Computed values

sodium strontium aluminum hydride NaSrAlH$_{6}$ in F$\bar{4}$3m, cubic, sheared by +3% between the [001] and [110] axes / HSE / theoretical band gap 3.62 eV
W$_{6}$Ge$_{2}$P in P$\bar{6}$2m, hexagonal / HSE / theoretical band gap 0.00 eV
cesium lithium mercury fluoride CsLiHgF$_{6}$ in P3m1, trigonal / DFT-LDA / theoretical band gap 0.00 eV
InSn in P4/mmm, at 1 GPa / HSE / theoretical band gap 0.00 eV; vs measured: InSn (phase not stated) at ambient pressure: band gap 0 eV (a metal, no gap)
Sr$_{2}$AgAuAsPO$_{8}$ in Amm2, orthorhombic / r2SCAN0+SOC / theoretical band gap 3.48 eV
Al$_{6}$GaP$_{4}$As$_{3}$ in R3m, rhombohedral / GGA-PBEsol / theoretical band gap 0.98 eV
ordered Mg$_{0.6}$Zn$_{0.2}$Cd$_{0.2}$ in Imm2, orthorhombic, under 1.5 GPa pressure / r²SCAN / theoretical band gap 0.00 eV
NaLi2BrI2 in I4/mmm / r2SCAN+D3(BJ) / theoretical band gap 4.91 eV
SrSi in R-3m, on the lattice of SrAl / r²SCAN / theoretical band gap 0.00 eV
copper mercury aluminum sulfide CuHg$_{2}$AlS$_{4}$ in I$\bar{4}$, tetragonal / rev-vdW-DF2 (remark: doubtful: the gap is so narrow that the bands may be crossed or inverted) / theoretical band gap 0.11 eV
CoCd2O3 in Cc / GGA-PBEsol (remark: not the ground state) / theoretical band gap 0.00 eV
Cr3Mo2WB6 in C2, on the lattice of Ta3Mo2WB6 / MS0 / theoretical band gap 0.00 eV